Compound  Symmetry  Case  Functional  Remark  Highest zone-center phonon [cm⁻¹]
rhombohedral B4PAs2Sb  R3m  -  HSE06  without LO-TO splitting  801
ZnN6  P21/c  +0.5% biaxial strain in the (100) plane  r²SCAN+D3(BJ)  doubtful: the differences between the cells may be largely numerical noise or rounding; without LO-TO splitting  2282
tetragonal ordered Sn0.3Si0.7  I-4m2  -  PBEsol  without LO-TO splitting  461
cubic GaAl6BN8  F-43m  at 6 GPa  r2SCAN  without LO-TO splitting  819
CsRb2Ir3Se6  Cm  -  PBEsol  without LO-TO splitting  225
orthorhombic PSF3 (thiophosphoryl trifluoride)  Pmn21  at 1 GPa  r²SCAN+D3(BJ)  without LO-TO splitting  955
monoclinic MgCd5S6  Cm  biaxially strained by -3.6% in the (010) plane, cell otherwise fixed  r2SCAN  without LO-TO splitting  384
trigonal Pb5SnSe3Te3  P3m1  -  PET-MAD-S 1.6 (machine-learned potential)  without LO-TO splitting  151